Calculated properties

An O atom (bonded to C, and to Hf of the surface; O-C 1.29 Å, O-surface Hf 2.13 Å) of intact adsorbed CoCp(CO)2 on HfO2(-111) (monoclinic, clean surface) (0.76 nm⁻² coverage) was studied in PBEsol ΔSCF on r²SCAN+rVV10 geometries (remark: its lab check passed, but had no case like this), where its EB(O 1s) (adsorbate-free surface E_vac = 0, calibrated to one experimental line) equals 536.37 eV and its oxygen 1s core-electron binding energy shift (ΔCEBE) from the same level in the substrate equals 0.72 eV. Within HSE06 ΔSCF, an O atom (bonded to 1 Si at 1.63 Å and 2 Zr at 2.17 to 2.33 Å; 4.8 Å from the defect's centre; 0.1 Å into the amorphous ZrO2 from the interface) at an O vacancy (charge +2; 2.8 Å into the amorphous ZrO2 from the interface) in a stack of non-crystalline ZrO2 layer over a non-crystalline SiO2 underlayer (remark: atoms' shifts narrowly missed their lab check; one small model of the interface; includes a wider rearrangement of the stack; atoms move off their sites) is found to have a ΔEB(O 1s) relative to the same atom in the defect-free system of 1.16 eV. Interstitial Li in Al7BN8 (Cm) (an ordered alloy) was studied in r²SCAN with HSE06 band edges (remark: a lower state may be missing; the carriers may be the host's own; such peaks were too low in GaN), where its emission peak energy for radiative hole capture in charge state 0 equals 2.46 eV. Ca on Al's site next to Li on Al's site in wurtzite AlN (P63mc) (charge -2, spin 1/2, about Cs symmetry) was studied in PBEsol on HSE06 geometries, where its total spin-up minus spin-down population of the Al atoms equals 0.02 electrons, its total spin-up minus spin-down population of the Ca atoms equals 0.04 electrons, its total spin-up minus spin-down population of the Li atoms equals 0.01 electrons and its total spin-up minus spin-down population of the N atoms equals 0.94 electrons. bulk GaP (F-43m) in which O substitutes for 6.25% of the P (N_O = 1.5×10²¹ cm⁻³) (neutral dopants arranged periodically, fixed undoped r2SCAN cell, without spin-orbit interaction) was studied in HSE06 on r²SCAN geometries (remark: not checked against measurements), where its mag. moment/dopant equals 0.50 Bohr magnetons, its atom-resolved magnetic moment M(O) equals 0.01 Bohr magnetons and its magnetization on the sites adjacent to O equals 0.12 Bohr magnetons. The reaction O-SiF3* + H2O → O-SiF2(OH)* + HF (co-reactant's ligand exchange; following O-H* + SiF4 → O-SiF3* + HF; the grafted Si is bonded to one O of the surface) on hydroxylated α-cristobalite SiO2(101) (single silanols, 4.9 OH/nm²) (slab area 1.63 nm² per cell) was studied in transition-state theory on HSE06-D3(BJ)//r²SCAN+rVV10 with a ωB97M-V cluster correction (remark: r2SCAN+rVV10 missed its lab check on barriers; a higher saddle may lie on the way), where its log_10 k(300 °C) for barrier crossing by the adsorbed reactant (k in s⁻¹) equals 3.9 and its log_10 k(400 °C) for barrier crossing by the adsorbed reactant (k in s⁻¹) equals 5.0. Within HSE06, the (Au_Si + C_i) complex in Si (net magnetization 1 μB (q = 0), 0 μB (q = -1)) (remark: the spin is unsure; the same atoms are lower as another defect; may be a broken-symmetry spin state; such values missed their lab check) is found to have a photoluminescence linewidth at 0 K for recombination of a conduction-band electron with the defect in charge state 0 of 0.11 eV and a photoluminescence linewidth at 0 K for recombination of a valence-band hole with the defect in charge state -1 of 0.10 eV. MoO2Cl2* → MoOCl2* + O* on Mo(110) precovered with 14.3 Al/nm² (cell cross-section 1.12 nm^2) was studied in RPBE//rev-vdW-DF2, where its transition-state energy relative to the gas-phase reactant equals -1.49 eV and its difference in gas-referenced transition-state energy between the covered and clean surfaces (covered − clean) equals 1.31 eV. Within HSE06, a Ge vacancy defect near the (001) Ge/GeO2 interface (d = 2.1 Å into Ge from interface 1, 4 bonded Ge neighbours) (remark: one site in one model; the defect moves or rebonds away from this site; includes a wider rearrangement of the stack; not converged with the cell's size; this method missed its lab check) is found to have a thermodynamic charge-state transition energy (-1/-2) measured from the valence band top of amorphous GeO2 of 4.00 eV and a trap level (-1/-2) below EC of a-GeO2 of 1.19 eV. Within r2SCAN, a vacant O site with NH introduced, near the interface of amorphous SiO2 on amorphous InGaZnO4 (at a depth of 3.3 Å in amorphous InGaZnO4 from interface 1) (remark: one site in one model; includes a wider rearrangement of the stack; a lower structure may be missing; the passivant doesn't stay bonded at the defect; an unsure charge correction; its depth differs with its charge; not checked against measurements) is found to have a binding energy of NH relative to the isolated radical (Fermi energy at the a-InGaZnO4 valence-band maximum, positive if favourable) of 3.81 eV. Within r2SCAN, an In atom (bonded to 6 O at 2.06 to 2.37 Å) in amorphous oxide with a metal composition of In:Ga:Zn = 10:1:1 (quenched structure 5, no defects) (remark: such values missed their lab check, which had only other elements; a learned potential made the glass) is found to have a ¹¹⁵In nuclear quadrupole coupling constant (C_Q) of 358 MHz and an electric-field-gradient (EFG) asymmetry η of 0.23. Within HSE06, the (Al_Zr + Hf_Zr) complex in monoclinic ZrO2 (charge 0, spin 1/2, about C1 symmetry, nucleus: O with 3 Zr at 2.03 to 2.18 Å, 2.97 Å from the atom with the most spin) (remark: a lower, rearranged state exists) is found to have a p-projected spin magnetization within the atom's PAW sphere of 0.018 electrons. Within RPBE//rev-vdW-DF2, the reaction N2H4* → 2 NH2* on Ru(10-15) precovered with 1.2 chd per nm² (1.69 nm² cell, chd: 1,3-cyclohexadiene) (remark: the clean surface's cell may differ in width) is found to have a difference in gas-referenced transition-state energy between the covered and clean surfaces (covered − clean) of 0.31 eV. electron-impact ionization of the gaseous tetrahydrofuran adduct of Co(CO)(NO) yielding the THF cation, neutral Co(CO)(NO) and 2 electrons (thf: tetrahydrofuran) was studied in PBE0-D3(BJ)//ωB97X-D3(BJ) (remark: not checked against measurements), where its thermodynamic threshold energy at 0 K equals 10.06 eV. An O atom (bonded to 3 In and 1 Ga; 3.09 Å from the defect) at an O vacancy (charge +2; the missing O was bonded to 2 In and 1 Ga; nearest metals Ga at 2.6 Å, In at 2.6 Å, In at 2.8 Å, In at 3.2 Å and In at 3.4 Å) in a-InGaO (In:Ga = 2:1) was studied in HSE06 on r²SCAN geometries (remark: such values missed their lab check; a learned potential made the glass; includes a lasting rearrangement of the glass), where its ¹⁷O quadrupolar coupling constant C_Q equals 3.02 MHz. Within r2SCAN, ZnS (zinc sulfide) (F-43m) (under uniaxial tension along [110], all other stress components relaxed) is found to have a lowest vibrational frequency of a small supercell strained 20% in tension (rigid translations removed, imaginary shown as negative) of 1.81 THz.